First-principles data

DFT (PBEsol) run on amorphous InGaZnO4 surface with 6.9 OH groups per nm², band of the bend of OH bonded to two Zn (the lower in wavenumber of 2 such; one mode per cell) at the reacting site before the step O-H* + O-AlCl2* → (O)2AlCl* + HCl (earlier: AlCl3 monomer binds at O-H and loses Cl as HCl), in-plane cell area of 1.2 nm² (remark: not checked against measurements; one small patch, and a learned potential made the glass; other bonds also changed, which the equation doesn't show) finished: integrated IR absorption intensity per cell, polarised along the surface normal = 0.4 km/mol
rev-vdW-DF2 run on amorphous SiO2 surface with 4.1 OH groups per nm², band of the bend of OH bonded to Si (mixed with the Si-O stretch of OH bonded to Si; motion of the slab's own bonds; the lower in wavenumber of 2 such; one mode per cell) at the reacting site after the step O-H* + Si(nPr)(OMe)3 → O-Si(OMe)3* + C3H8, in-plane cell area of 1.5 nm² (remark: not checked against measurements; one small patch, and a learned potential made the glass; the product may have lower forms) finished: integrated IR absorption intensity per cell, polarised along the surface normal = 11 km/mol
r2SCAN+rVV10 run on NH2/NH-terminated β-Si3N4(0001) (6.0 NH2 nm⁻², 6.0 NH nm⁻²), band of the bend of CH bonded to two C (mixed with the C-C stretch of CH bonded to two C; the highest in wavenumber of 9 such; one mode per cell) at the reacting site after the step N-H* + SiPh(OMe)3 → N-SiPh(OMe)2* + MeOH, in-plane cell area of 1.5 nm² (remark: not checked against measurements; the product may have lower forms) finished: integrated IR absorption intensity per cell, polarised along the surface normal = 0.1 km/mol
r2SCAN+rVV10 run on clean Ru(0001) surface, band of the symmetric N-C stretch of CH3 bonded to N (4 modes per cell) at the reacting site after the step Ti(NMe2)4 → Ti(NMe2)3* + NMe2*, in-plane cell area of 1.0 nm² (remark: not checked against measurements; the product may have lower forms) finished: integrated IR absorption intensity per cell, polarised along the surface normal = 49 km/mol